Relaxed structures from a DFT study of Ge on Ga's site at the perfect screw dislocation in GaAs (F-43m)

They can include metastable forms and reference structures, such as a clean host or a free molecule. Learned potentials proposed many of the starting structures, and made any amorphous part.

The defect in the dipole's cell (As288Ga287Ge, charge +1), relaxed in r2SCAN:
576
Lattice="21.2493 -19.6576 2.0034 20.655 19.6576 -2.0062 0 0 16.0337" pbc="T T T"
Ga 30.107 10.235 -0.973
As 27.776 9.467 -0.756
Ga 13.839 6.889 -0.676
As 13.843 9.344 -0.746
As 25.462 6.189 -0.564
Ga 16.156 10.178 -0.596
Ga 23.122 10.265 -0.567
As 16.155 12.634 -0.559
Ga 25.43 13.56 -0.592
As 18.509 6.127 -0.505
Ga 20.817 6.969 -0.487
As 20.809 9.424 -0.528
As 23.114 12.721 -0.505
Ga 18.464 13.477 -0.471
Ga 18.538 3.675 -0.361
As 18.441 15.931 -0.323
Ga 20.741 16.786 -0.293
Ga 40.735 0.405 0.026
As 20.663 19.235 -0.029
Ga 5.791 0.483 0.113
Ge 30.012 0.574 0.32
As 25.707 -3.644 0.389
Ga 14.124 -2.954 0.382
As 5.69 2.922 0.386
Ga 36.002 3.619 0.43
Ga 28.03 -2.827 0.487
As 33.688 2.748 0.605
Ga 8.005 3.694 0.622
As 11.855 -3.882 0.693
As 8.01 6.161 0.735
As 30.405 -6.95 0.839
Ga 11.813 -6.297 0.772
Ga 31.289 6.959 0.903
As 10.336 9.399 0.985
As 31.292 9.414 0.98
As 9.461 -6.968 1.119
Ga 10.33 6.937 1.064
Ga 32.713 -6.154 1.199
As 28.941 6.259 1.214
Ga 12.666 10.171 1.21
As 32.701 -3.663 1.292
As 12.727 2.785 1.331
Ga 28.922 3.843 1.307
Ga 26.614 10.282 1.293
As 15.017 6.093 1.375
Ga 24.297 7.005 1.449
As 17.324 9.381 1.426
As 24.295 9.458 1.421
As 26.617 12.742 1.364
Ga 14.983 13.448 1.431
Ga 7.041 -2.767 1.529
Ga 15.03 3.635 1.52
As 21.988 6.16 1.525
Ga 17.33 6.925 1.476
Ga 19.636 10.22 1.477
As 19.625 12.675 1.528
Ga 21.935 13.517 1.524
As 4.74 -3.639 1.587
Ga 35.037 -2.929 1.585
As 26.647 2.917 1.578
As 10.713 -0.568 1.66
As 19.708 2.854 1.68
Ga 22.007 3.706 1.664
As 21.899 15.969 1.683
As 34.898 -0.483 1.915
Ga 12.947 0.37 1.918
Ga 26.603 0.458 1.883
As 17.504 -0.451 2.023
As 24.345 -0.395 1.973
Ga 2.286 0.44 2.006
Ga 19.795 0.407 1.968
Ga 37.229 0.379 2.01
As 6.958 -0.332 2.097
As 20.011 -16.804 2.293
Ga 22.315 -15.951 2.308
As 22.198 -3.689 2.288
Ga 17.571 -2.902 2.275
Ga 24.497 -2.836 2.327
As 22.287 -13.497 2.445
As 19.924 -6.985 2.442
Ga 22.234 -6.143 2.447
As 15.271 -3.751 2.403
As 37.176 2.818 2.389
Ga 4.537 3.731 2.408
Ga 17.633 -12.738 2.491
Ga 24.598 -12.662 2.519
As 17.622 -10.281 2.542
As 24.594 -10.203 2.548
Ga 19.937 -9.441 2.492
Ga 15.282 -6.204 2.538
As 15.315 -13.578 2.59
As 26.911 -6.906 2.608
As 29.271 -3.635 2.621
Ga 10.613 -2.913 2.612
Ga 26.907 -9.364 2.681
As 9.177 3.013 2.724
Ga 32.502 3.652 2.74
Ga 12.968 -9.475 2.758
As 12.971 -7.027 2.772
Ga 29.243 -6.113 2.788
As 32.481 6.112 2.834
Ga 30.112 10.251 3.038
Ga 9.077 0.608 3.069
Ga 29.981 0.655 3.072
As 11.523 6.108 3.137
As 33.92 -7.033 3.199
Ga 8.289 -6.098 3.188
Ga 11.525 3.64 3.231
As 30.14 3.048 3.251
Ga 13.841 6.918 3.337
Ga 27.776 7.015 3.277
As 13.831 9.38 3.268
As 27.784 9.468 3.269
As 8.316 -3.629 3.362
Ga 31.57 -2.936 3.36
As 25.463 6.194 3.448
Ga 16.151 10.19 3.413
Ga 23.119 10.257 3.442
As 16.144 12.647 3.45
Ga 25.426 13.551 3.409
As 18.502 6.115 3.504
Ga 20.812 6.961 3.52
As 20.806 9.416 3.479
As 23.113 12.711 3.501
Ga 18.456 13.485 3.54
As 36.223 -3.754 3.571
As 16.217 2.812 3.584
Ga 18.526 3.66 3.648
Ga 25.473 3.744 3.571
Ga 38.525 -2.904 3.699
Ga 3.545 -2.832 3.65
As 23.178 2.892 3.687
As 18.426 15.941 3.69
Ga 20.728 16.793 3.721
As 27.873 -0.352 3.871
As 38.459 -0.453 3.952
As 3.387 -0.394 3.993
As 20.963 -0.421 3.994
Ga 16.265 0.374 3.966
Ga 23.238 0.445 3.962
Ga 40.753 0.405 4.004
As 20.637 19.241 3.998
As 13.938 -0.482 4.069
Ga 5.655 0.44 4.078
Ga 33.919 0.387 4.06
As 23.483 -16.77 4.289
Ga 18.835 -15.994 4.329
As 18.739 -3.724 4.293
Ga 21.037 -2.87 4.263
As 31.694 -0.585 4.312
Ga 18.764 -6.178 4.441
As 25.688 -3.64 4.394
Ga 14.079 -2.926 4.388
As 5.711 2.908 4.396
As 18.804 -13.539 4.474
As 25.763 -13.473 4.53
Ga 21.118 -12.695 4.458
As 21.107 -10.239 4.499
Ga 23.421 -9.4 4.536
As 16.455 -7.019 4.528
As 23.411 -6.941 4.476
Ga 27.995 -2.796 4.462
Ga 35.996 3.641 4.456
Ga 14.154 -12.756 4.641
Ga 16.461 -9.472 4.564
Ga 25.725 -6.103 4.568
As 33.688 2.794 4.645
Ga 28.076 -12.656 4.701
As 14.148 -10.306 4.711
As 28.076 -10.203 4.708
As 11.746 -3.662 4.678
Ga 7.999 3.832 4.682
Ga 11.761 -6.146 4.772
As 7.988 6.255 4.759
Ga 30.402 -9.429 4.938
As 30.412 -6.972 4.856
Ga 31.286 6.946 4.907
As 10.339 9.411 4.996
As 31.29 9.404 4.984
As 9.452 -6.945 5.136
Ga 10.334 6.953 5.072
Ga 32.764 -6.305 5.2
As 28.964 6.169 5.237
As 32.809 -3.887 5.282
Ga 12.665 10.182 5.255
Ga 26.602 10.292 5.299
As 12.721 2.735 5.369
Ga 28.943 3.71 5.369
As 15.012 6.075 5.38
As 17.322 9.377 5.43
As 24.291 9.453 5.431
As 26.601 12.742 5.376
Ga 7.062 -2.809 5.502
Ga 15.028 3.61 5.537
As 21.983 6.16 5.533
Ga 17.326 6.918 5.484
Ga 24.291 6.999 5.46
Ga 19.636 10.219 5.483
As 19.629 12.676 5.532
Ga 14.981 13.446 5.454
Ga 21.941 13.521 5.529
As 4.747 -3.655 5.586
Ga 35.079 -2.956 5.592
As 26.634 2.928 5.587
Ga 9.041 0.555 5.675
As 19.707 2.853 5.685
Ga 22.006 3.708 5.669
As 21.911 15.977 5.684
As 35.144 -0.505 5.937
Ga 19.78 0.404 5.943
Ga 26.723 0.493 5.869
As 17.5 -0.459 5.97
As 6.833 -0.389 6.027
As 24.43 -0.381 5.983
Ga 37.387 0.381 6.022
Ga 12.853 0.329 6.132
Ga 2.278 0.439 6.053
As 20.011 -16.806 6.297
Ga 22.314 -15.958 6.312
As 22.208 -3.681 6.304
Ga 17.561 -2.906 6.269
Ga 24.508 -2.825 6.345
As 15.263 -3.759 6.383
As 37.2 2.814 6.389
Ga 4.533 3.729 6.391
As 22.289 -13.503 6.452
Ga 17.637 -12.729 6.503
Ga 24.6 -12.664 6.528
Ga 19.94 -9.435 6.504
As 19.929 -6.979 6.456
Ga 15.279 -6.212 6.533
Ga 22.24 -6.138 6.459
As 15.321 -13.562 6.611
As 17.626 -10.273 6.556
As 24.589 -10.209 6.556
As 26.898 -6.931 6.61
As 29.222 -3.66 6.596
Ga 12.964 -9.478 6.732
Ga 26.907 -9.39 6.684
As 12.961 -7.025 6.72
As 9.172 2.869 6.656
Ga 29.218 -6.121 6.785
Ga 10.612 -3.015 6.825
Ga 32.437 3.655 6.786
As 31.646 -0.592 6.896
As 32.463 6.114 6.85
Ga 30.107 10.237 7.045
As 10.699 -0.59 7.082
As 11.508 6.102 7.14
Ga 8.269 -6.106 7.209
Ga 31.559 -3.021 7.161
Ga 11.48 3.639 7.206
As 33.913 -7.021 7.271
As 30.127 2.882 7.337
Ga 13.839 6.89 7.342
Ga 27.768 7.025 7.253
As 13.842 9.346 7.274
As 27.777 9.469 7.261
As 8.273 -3.65 7.403
Ga 16.155 10.18 7.422
Ga 25.431 13.558 7.426
As 18.51 6.126 7.513
As 25.463 6.186 7.453
Ga 20.818 6.969 7.53
As 20.81 9.423 7.489
Ga 23.122 10.265 7.45
As 16.153 12.636 7.459
As 23.114 12.72 7.512
Ga 18.462 13.477 7.547
As 36.215 -3.757 7.608
As 16.241 2.818 7.601
Ga 25.473 3.734 7.602
Ga 38.515 -2.906 7.723
Ga 3.561 -2.825 7.652
As 23.171 2.891 7.692
Ga 18.538 3.674 7.656
As 18.438 15.932 7.695
Ga 20.739 16.786 7.724
Ga 33.806 0.335 7.854
Ga 23.221 0.442 7.94
As 38.45 -0.459 8.024
As 3.486 -0.382 8.007
As 20.93 -0.418 7.989
As 27.779 -0.39 7.957
Ga 16.43 0.382 7.971
Ga 40.733 0.404 8.046
As 20.661 19.235 7.991
As 14.189 -0.503 8.057
Ga 5.79 0.483 8.131
As 23.476 -16.767 8.301
Ga 18.844 -15.985 8.338
As 18.722 -3.719 8.298
Ga 21.022 -2.866 8.267
Ga 29.983 0.564 8.29
Ga 18.753 -6.174 8.448
As 25.695 -3.658 8.405
Ga 14.124 -2.953 8.398
As 5.689 2.923 8.403
Ga 35.986 3.614 8.446
As 18.812 -13.534 8.481
As 25.765 -13.472 8.541
Ga 21.123 -12.695 8.464
As 21.11 -10.24 8.507
Ga 23.422 -9.403 8.546
As 16.442 -7.012 8.538
As 23.41 -6.948 8.486
Ga 28.005 -2.813 8.489
Ga 16.45 -9.468 8.574
Ga 25.724 -6.114 8.574
As 33.676 2.738 8.616
Ga 8.005 3.695 8.639
Ga 14.137 -12.74 8.653
Ga 28.073 -12.634 8.745
As 14.128 -10.28 8.72
As 28.077 -10.183 8.733
As 11.855 -3.881 8.71
Ga 11.813 -6.296 8.789
As 8.01 6.162 8.752
Ga 30.409 -9.415 8.95
As 30.403 -6.949 8.858
Ga 31.287 6.963 8.921
As 10.336 9.401 9.002
As 31.293 9.418 8.998
As 9.462 -6.967 9.136
Ga 10.33 6.938 9.082
Ga 32.709 -6.147 9.217
As 28.941 6.26 9.234
Ga 12.664 10.177 9.229
As 32.695 -3.657 9.31
As 12.727 2.785 9.348
Ga 28.942 3.842 9.309
Ga 26.616 10.28 9.311
As 15.017 6.093 9.392
As 17.324 9.381 9.443
As 24.295 9.458 9.438
As 26.618 12.741 9.382
Ga 14.98 13.451 9.448
Ga 7.042 -2.767 9.545
Ga 15.03 3.634 9.537
As 21.989 6.159 9.542
Ga 17.331 6.925 9.493
Ga 24.298 7.005 9.465
Ga 19.636 10.22 9.493
As 19.625 12.675 9.545
Ga 21.935 13.517 9.541
As 4.741 -3.64 9.604
Ga 35.03 -2.925 9.602
As 26.659 2.911 9.591
As 10.713 -0.567 9.675
As 19.709 2.853 9.697
Ga 22.008 3.705 9.681
As 21.9 15.969 9.7
As 34.883 -0.48 9.922
Ga 12.947 0.369 9.934
Ga 26.596 0.445 9.903
As 17.506 -0.451 10.041
As 24.335 -0.396 9.995
Ga 2.284 0.439 10.024
Ga 19.797 0.407 9.987
Ga 37.214 0.378 10.026
As 6.959 -0.332 10.114
As 20.01 -16.804 10.31
Ga 22.314 -15.951 10.326
As 22.193 -3.691 10.304
Ga 17.572 -2.902 10.292
Ga 24.491 -2.836 10.34
As 15.271 -3.75 10.42
As 37.171 2.817 10.402
Ga 4.537 3.731 10.425
As 22.286 -13.498 10.462
Ga 17.63 -12.74 10.508
Ga 24.598 -12.662 10.536
Ga 19.935 -9.443 10.509
As 19.922 -6.987 10.459
Ga 22.231 -6.145 10.463
As 15.312 -13.581 10.606
As 17.621 -10.283 10.559
As 24.593 -10.204 10.565
As 26.909 -6.907 10.624
Ga 15.282 -6.203 10.556
As 29.263 -3.631 10.626
Ga 10.613 -2.913 10.629
Ga 26.906 -9.364 10.698
As 9.177 3.013 10.74
Ga 12.969 -9.472 10.775
As 12.971 -7.025 10.79
Ga 29.238 -6.104 10.803
Ga 32.478 3.645 10.752
As 32.479 6.107 10.849
Ga 30.019 0.608 10.902
Ga 9.078 0.607 11.085
Ga 30.112 10.251 11.056
As 33.916 -7.025 11.219
Ga 8.29 -6.099 11.205
Ga 11.525 3.64 11.248
As 11.523 6.108 11.154
As 30.129 3.008 11.258
Ga 27.779 7.01 11.295
As 13.832 9.381 11.284
As 27.785 9.465 11.289
As 8.316 -3.629 11.379
Ga 31.554 -2.914 11.373
Ga 13.841 6.918 11.353
Ga 16.152 10.191 11.429
Ga 25.427 13.55 11.426
As 18.503 6.115 11.52
As 25.464 6.195 11.464
Ga 20.812 6.961 11.535
As 20.807 9.416 11.495
Ga 23.119 10.257 11.459
As 16.144 12.648 11.465
As 23.113 12.711 11.517
As 36.217 -3.75 11.588
As 16.217 2.812 11.601
Ga 25.477 3.745 11.572
Ga 18.456 13.486 11.556
Ga 38.52 -2.903 11.717
Ga 3.546 -2.833 11.667
As 23.182 2.892 11.704
Ga 18.526 3.66 11.665
As 18.426 15.941 11.705
Ga 20.728 16.793 11.737
As 27.908 -0.337 11.875
As 38.448 -0.452 11.969
As 3.388 -0.394 12.01
As 20.965 -0.421 12.017
Ga 16.264 0.373 11.983
Ga 23.24 0.445 11.984
Ga 40.746 0.404 12.022
As 20.636 19.241 12.013
As 13.937 -0.482 12.086
Ga 5.655 0.44 12.094
Ga 33.891 0.371 12.074
As 23.483 -16.77 12.306
Ga 18.83 -15.996 12.345
As 18.739 -3.724 12.311
Ga 21.038 -2.87 12.281
As 31.649 -0.558 12.313
As 25.685 -3.641 12.407
Ga 14.079 -2.926 12.406
As 5.711 2.908 12.413
As 18.803 -13.54 12.491
As 25.763 -13.473 12.547
Ga 21.116 -12.696 12.475
As 21.106 -10.239 12.516
As 16.455 -7.02 12.545
As 23.41 -6.942 12.493
Ga 18.764 -6.178 12.458
Ga 27.982 -2.771 12.455
Ga 35.994 3.639 12.47
Ga 16.46 -9.473 12.581
Ga 23.421 -9.4 12.553
Ga 25.724 -6.102 12.582
As 33.685 2.787 12.649
Ga 14.149 -12.758 12.656
Ga 28.077 -12.655 12.718
As 14.148 -10.308 12.728
As 28.077 -10.201 12.725
As 11.746 -3.661 12.696
Ga 7.999 3.832 12.699
Ga 11.761 -6.146 12.79
As 7.989 6.255 12.776
As 30.411 -6.968 12.87
Ga 31.284 6.941 12.918
Ga 30.402 -9.425 12.954
As 10.339 9.412 13.011
As 31.289 9.4 13.001
Ga 10.335 6.953 13.088
As 9.452 -6.945 13.154
Ga 32.76 -6.291 13.219
As 32.797 -3.868 13.3
Ga 28.942 3.688 13.342
As 28.966 6.157 13.26
Ga 12.665 10.182 13.269
Ga 26.602 10.292 13.316
As 12.721 2.735 13.386
As 15.012 6.075 13.395
As 17.323 9.377 13.446
As 24.291 9.454 13.448
As 26.601 12.742 13.393
Ga 7.062 -2.81 13.519
As 21.983 6.161 13.549
Ga 17.326 6.918 13.5
Ga 24.291 6.999 13.475
Ga 19.636 10.219 13.499
As 19.63 12.676 13.547
Ga 14.983 13.445 13.47
Ga 21.942 13.521 13.545
As 4.747 -3.655 13.603
Ga 35.073 -2.957 13.612
As 26.631 2.936 13.598
Ga 15.028 3.61 13.553
Ga 9.042 0.555 13.691
As 19.708 2.853 13.701
Ga 22.007 3.71 13.683
As 21.912 15.977 13.7
Ga 26.742 0.503 13.841
As 17.499 -0.459 13.988
As 35.127 -0.503 13.956
As 6.833 -0.389 14.044
As 24.448 -0.378 14.006
Ga 19.778 0.404 13.962
Ga 37.377 0.38 14.041
Ga 12.852 0.329 14.149
Ga 2.279 0.44 14.068
As 20.01 -16.806 14.312
Ga 22.313 -15.958 14.328
As 22.212 -3.679 14.322
Ga 17.561 -2.907 14.286
As 15.263 -3.76 14.401
Ga 24.513 -2.821 14.357
As 37.201 2.815 14.403
Ga 4.533 3.729 14.407
As 22.289 -13.503 14.468
Ga 17.635 -12.73 14.52
Ga 24.6 -12.663 14.545
Ga 19.94 -9.435 14.521
As 19.93 -6.979 14.473
Ga 22.242 -6.136 14.476
As 15.319 -13.564 14.626
As 17.626 -10.274 14.573
As 24.59 -10.208 14.572
As 26.9 -6.929 14.625
Ga 15.278 -6.213 14.55
As 29.215 -3.657 14.603
Ga 12.963 -9.481 14.748
Ga 26.908 -9.389 14.7
As 12.961 -7.027 14.737
As 9.172 2.868 14.672
Ga 29.219 -6.12 14.8
Ga 10.611 -3.014 14.843
Ga 32.465 3.635 14.785
As 31.661 -0.58 14.933
As 32.454 6.1 14.864
As 10.697 -0.59 15.101
Ga 8.269 -6.106 15.226
Ga 31.541 -3.027 15.19
Ga 11.48 3.639 15.223
As 11.508 6.101 15.156
As 33.914 -7.02 15.284
Ga 27.768 7.023 15.265
As 8.273 -3.65 15.42
As 30.119 2.882 15.368
As 36.217 -3.758 15.624
As 16.241 2.818 15.617
Ga 25.469 3.739 15.613
Ga 38.517 -2.907 15.739
Ga 3.562 -2.825 15.668
As 23.17 2.893 15.708
Ga 33.831 0.353 15.896
As 38.451 -0.459 16.038
As 3.487 -0.381 16.022
As 20.934 -0.417 16.006
As 27.804 -0.381 15.962
Ga 16.428 0.382 15.987
Ga 23.225 0.444 15.953
As 14.188 -0.504 16.073
As 23.476 -16.767 16.317
As 18.723 -3.719 16.316
Ga 21.023 -2.866 16.284
Ga 18.846 -15.985 16.354
As 18.813 -13.534 16.497
Ga 21.124 -12.693 16.481
As 21.112 -10.238 16.523
As 23.416 -6.941 16.503
Ga 18.753 -6.175 16.465
As 25.766 -13.472 16.558
Ga 16.448 -9.472 16.59
Ga 23.425 -9.399 16.562
As 16.441 -7.015 16.555
Ga 25.732 -6.107 16.591
Ga 14.134 -12.75 16.669
As 14.124 -10.287 16.737
As 28.077 -10.183 16.75
Ga 28.073 -12.634 16.762
Ga 30.41 -9.417 16.966
